{"formula": "Ni8N", "sg": "#225", "xc": "r2SCAN meta-GGA", "plasma frequency [eV]": 2.90, "rms Fermi velocity [×10⁵ m/s]": 1.62, "resistivity times mean free path [×10⁻¹⁶ Ω m²]": 10.9, "spin polarisation of current [%]": -27}
{"formula": "TiPd3Be2", "sg": "P4/mmm", "xc": "r2SCAN meta-GGA", "plasma frequency [eV]": 4.05, "rms Fermi velocity [×10⁵ m/s]": 5.35, "resistivity times mean free path [×10⁻¹⁶ Ω m²]": 17.4, "lowest plasma frequency [eV]": 3.83, "highest plasma frequency [eV]": 4.15, "resistivity times mean free path along best axis [×10⁻¹⁶ Ω m²]": 15.4}
{"formula": "Co8N", "sg": "#225", "xc": "r2SCAN meta-GGA", "plasma frequency [eV]": 3.15, "rms Fermi velocity [×10⁵ m/s]": 2.16, "resistivity times mean free path [×10⁻¹⁶ Ω m²]": 12.7, "spin polarisation of current [%]": 0.0}
{"formula": "MgCu4Sb2", "sg": "#136", "xc": "r2SCAN meta-GGA", "plasma frequency [eV]": 3.68, "rms Fermi velocity [×10⁵ m/s]": 6.60, "resistivity times mean free path [×10⁻¹⁶ Ω m²]": 25.3, "lowest plasma frequency [eV]": 3.03, "highest plasma frequency [eV]": 4.71, "resistivity times mean free path along best axis [×10⁻¹⁶ Ω m²]": 16.5}
{"formula": "CaMgPd2", "sg": "#123", "xc": "r2SCAN meta-GGA", "plasma frequency [eV]": 5.55, "rms Fermi velocity [×10⁵ m/s]": 8.69, "resistivity times mean free path [×10⁻¹⁶ Ω m²]": 14.4, "lowest plasma frequency [eV]": 3.99, "highest plasma frequency [eV]": 6.19, "resistivity times mean free path along best axis [×10⁻¹⁶ Ω m²]": 11.9}
{"formula": "ScPdAu", "sg": "#63", "xc": "r2SCAN meta-GGA", "plasma frequency [eV]": 5.15, "rms Fermi velocity [×10⁵ m/s]": 5.68, "resistivity times mean free path [×10⁻¹⁶ Ω m²]": 11.3, "lowest plasma frequency [eV]": 4.86, "highest plasma frequency [eV]": 5.58, "resistivity times mean free path along best axis [×10⁻¹⁶ Ω m²]": 9.59}
{"formula": "Y2Fe2Rh3B4", "sg": "#69", "xc": "r2SCAN meta-GGA", "plasma frequency [eV]": 2.30, "rms Fermi velocity [×10⁵ m/s]": 2.72, "resistivity times mean free path [×10⁻¹⁶ Ω m²]": 28.4, "lowest plasma frequency [eV]": 1.97, "highest plasma frequency [eV]": 2.70, "resistivity times mean free path along best axis [×10⁻¹⁶ Ω m²]": 20.0}
{"formula": "Mg8Au2Al", "sg": "#44", "xc": "r2SCAN meta-GGA", "plasma frequency [eV]": 5.52, "rms Fermi velocity [×10⁵ m/s]": 8.89, "resistivity times mean free path [×10⁻¹⁶ Ω m²]": 15.3, "lowest plasma frequency [eV]": 5.22, "highest plasma frequency [eV]": 5.90, "resistivity times mean free path along best axis [×10⁻¹⁶ Ω m²]": 13.8}
{"formula": "ZrAuGaAl", "sg": "#47", "xc": "r2SCAN meta-GGA", "plasma frequency [eV]": 5.12, "rms Fermi velocity [×10⁵ m/s]": 6.75, "resistivity times mean free path [×10⁻¹⁶ Ω m²]": 13.8, "lowest plasma frequency [eV]": 4.75, "highest plasma frequency [eV]": 5.54, "resistivity times mean free path along best axis [×10⁻¹⁶ Ω m²]": 11.4}
{"formula": "CaY3Mg8", "sg": "P3m1", "xc": "r2SCAN meta-GGA", "plasma frequency [eV]": 2.83, "rms Fermi velocity [×10⁵ m/s]": 3.27, "resistivity times mean free path [×10⁻¹⁶ Ω m²]": 21.2, "lowest plasma frequency [eV]": 2.40, "highest plasma frequency [eV]": 3.02, "resistivity times mean free path along best axis [×10⁻¹⁶ Ω m²]": 19.1}
{"formula": "Ca6IrPt", "sg": "P-31c", "xc": "r2SCAN meta-GGA", "plasma frequency [eV]": 2.25, "rms Fermi velocity [×10⁵ m/s]": 3.55, "resistivity times mean free path [×10⁻¹⁶ Ω m²]": 36.3, "lowest plasma frequency [eV]": 2.24, "highest plasma frequency [eV]": 2.27, "resistivity times mean free path along best axis [×10⁻¹⁶ Ω m²]": 35.8}
{"formula": "Ti2N", "sg": "P-3m1", "xc": "r2SCAN meta-GGA", "plasma frequency [eV]": 3.65, "rms Fermi velocity [×10⁵ m/s]": 2.91, "resistivity times mean free path [×10⁻¹⁶ Ω m²]": 11.7, "lowest plasma frequency [eV]": 3.65, "highest plasma frequency [eV]": 3.66, "resistivity times mean free path along best axis [×10⁻¹⁶ Ω m²]": 11.6}